Simulation summary

r2SCAN gives amorphous Cu58Mo42 (remark: a learned potential made the glass; the alloy has partly unmixed; some cells are partly ordered; this method failed its lab check) a κ_total at 300 K of 6.81 W/m-K, a ke (T = 300 K) of 6.00 W/m-K and a vibrational contribution to the thermal conductivity at 300 K of 0.81 W/m-K. HSE06 gives Ti on Sc's site in amorphous Sc2O3 (mean over sites) (remark: this method missed its lab check; a learned potential made the glass) an E_vert(+1→0) referenced to the valence band maximum of 4.90 eV, a vertical charge transition level below the CBM, charge +1 to 0 of 0.59 eV, an E_vert(0→+1) referenced to the valence band maximum of 2.44 eV, a vertical charge transition level below the CBM, charge 0 to +1 of 3.05 eV, an E_vert(-1→0) referenced to the valence band maximum of 3.75 eV and a vertical charge transition level below the CBM, charge -1 to 0 of 1.73 eV. r2SCAN+rVV10 gives amorphous Ge44Si13S30Te13 (remark: a learned potential made the glass) a gravimetric density of 3.950 g/cm3, an elastic modulus of 37.437 GPa, an average CN of 3.157, an average distance between bonded atoms of 2.411 Å and an energy of formation ΔEf of -0.149 eV/atom. r2SCAN+rVV10 predicts that non-crystalline Ge29Te7S64 (remark: a learned potential made the glass; this method failed its lab check; its conductivities tend to be low) has an Allen-Feldman thermal conductivity at 100 K of 0.151 W/m-K, an Allen-Feldman thermal conductivity at 150 K of 0.170 W/m-K, an Allen-Feldman thermal conductivity at 200 K of 0.180 W/m-K, an Allen-Feldman thermal conductivity at 250 K of 0.186 W/m-K, an Allen-Feldman thermal conductivity at 400 K of 0.194 W/m-K and an Allen-Feldman thermal conductivity at 500 K of 0.196 W/m-K. r2SCAN+rVV10 gives amorphous Ge8Te60S32 (remark: a learned potential made the glass; this method failed its lab check; its conductivities tend to be low) an Allen-Feldman thermal conductivity at 600 K of 0.138 W/m-K. HSE06 gives a Gd_Zr center in non-crystalline Zr33.33O66.67 (at.%) (site average) (remark: this method missed its lab check; a learned potential made the glass; only 2 of 6 sites gave a value) an E_vert(-1→0) referenced to the valence band maximum of 0.05 eV and a vertical charge transition level below the CBM, charge -1 to 0 of 5.27 eV. r2SCAN+rVV10 gives amorphous Sn56In20Si15Ga9 oxide (remark: a learned potential made the glass; this method failed its lab check; its conductivities tend to be low) a diffuson thermal conductivity (Allen-Feldman) at 300 K of 0.739 W/m-K and a heat diffusivity at 300 K of 0.309 mm²/s. r2SCAN+rVV10 predicts that non-crystalline Si85C7H8 (at.%, ρ = 2.114 g/cm³) (remark: a learned potential made the glass) has a calculated pressure of -2.6 GPa.